{"compound": "tetragonal CaYS2", "space_group": "P4/mmm, #123", "method": "r2SCAN", "absorption cross section per particle volume (C_abs/V) for a small sphere immersed in water, 400 to 700 nm [μm²/μm³]": 20, "absorption cross section per particle volume (C_abs/V) for a small sphere immersed in water, 700 to 1350 nm [μm²/μm³]": 35}
{"compound": "hexagonal Cu3Au", "space_group": "P63/mmc, #194", "method": "r2SCAN", "interband ε_2 at 0.5 eV": 81, "interband ε_2 at 0.75 eV": 22, "interband ε_2 at 1 eV": 8.4, "interband ε_2 at 1.25 eV": 5.1, "interband ε_2 at 1.5 eV": 7.5, "interband ε_2 at 2 eV": 12}
{"compound": "triclinic C14H14N12O6Zn", "space_group": "P-1, #2", "method": "r2SCAN+rVV10", "bulk modulus B [GPa]": 19}
{"compound": "NaCaRhCl6", "space_group": "P-31c", "method": "r2SCAN+rVV10", "electron effective mass m_n* (density of states) [m0]": 14, "N_c at room temperature [per cm³]": 1.3e+21, "energy offset of the second conduction band from the first [eV]": 0.00, "hole effective mass m_h* [m0]": 5.2, "hole density-of-states effective mass [m0]": 14, "300 K effective density of valence-band states N_V [per cm³]": 1.3e+21}
{"compound": "orthorhombic Y3Ga3Ge", "space_group": "Imm2, #44", "method": "r2SCAN", "remark": "metallic, and in good metals electrons carry most of the heat", "Pugh's ratio B/G": 1.39, "speed of longitudinal sound waves [km s⁻¹]": 5.13, "transverse acoustic velocity [km s⁻¹]": 3.11, "average acoustic velocity [km s⁻¹]": 3.44, "Θ_D [K]": 363, "minimum lattice thermal conductivity [W/mK]": 0.79}
{"compound": "Sc6IrAl3", "space_group": "P21/m", "method": "r2SCAN", "E_f [eV per atom]": -0.53}
{"compound": "trigonal Y2Mg3Pd4", "space_group": "P-3m1, #164", "method": "r2SCAN", "remark": "elastically unstable", "second-order elastic constant C11 [GPa]": 119, "second-order elastic constant C12 [GPa]": 82.6, "second-order elastic constant C13 [GPa]": 63.3, "second-order elastic constant C33 [GPa]": 108, "second-order elastic constant C44 [GPa]": 11.5, "second-order elastic constant C14 [GPa]": 16.4}
{"compound": "monoclinic Rb3Pm2DyO6", "space_group": "C2/m, #12", "method": "r2SCAN", "electron effective mass m_n* (density of states) [m0]": 1.3, "N_c at room temperature [per cm³]": 3.7e+19, "energy offset of the second conduction band from the first [eV]": 0.85, "hole effective mass m_h* [m0]": 2.8, "hole density-of-states effective mass [m0]": 8.4, "300 K effective density of valence-band states N_V [per cm³]": 6.1e+20}
{"compound": "cubic TaMoFe4", "space_group": "F-43m, #216", "method": "r2SCAN", "absorption cross section per particle volume (C_abs/V) for a small sphere immersed in water, 400 to 700 nm [μm²/μm³]": 11, "absorption cross section per particle volume (C_abs/V) for a small sphere immersed in water, 700 to 1350 nm [μm²/μm³]": 3.8}
{"compound": "monoclinic K2CaNpSe4", "space_group": "P2/m, #10", "method": "r2SCAN+rVV10", "cell volume per atom [A^3/atom]": 29.3}
{"compound": "Sc2Se3", "space_group": "P21/m", "method": "r2SCAN+rVV10", "dE_g/dP [meV/GPa]": -79.0, "calculated band gap volume deformation potential [eV]": 3.71, "calculated direct band gap deformation potential ∂E_g,dir/∂ln V [eV]": 3.67, "hydrostatic bulk modulus [GPa]": 47.0}
{"compound": "tetragonal Rb3V2Cl2F5", "space_group": "I4/mmm, #139", "method": "r2SCAN+U", "calculated min. direct gap [eV]": 3.60}